According to DFT-r2SCAN, the point defect S_i in hexagonal TaSi2 (No. 180) (another low site, S next to 4 Si and 3 Ta, host Si displaced off the lattice sites, 0.83 Å from the nearest ideal Si site) has a vibrational energy ħω of S in the fixed host (lowest of three modes) of 35 meV, a vibrational energy ħω of S in the fixed host (middle of three modes) of 43 meV and a vibrational energy ħω of S in the fixed host (highest of three modes) of 54 meV.